Calculated properties

DFT (r2SCAN) run on Σ51 (551)[1-10] symmetric tilt grain boundary in bcc Mo finished: min. Mo-Mo interatomic distance, d_min = 2.39 Å